Within DFT-HSE06, KTl(SeH)2 [I4/m] is found to have a calculated band-gap energy of 2.44 eV.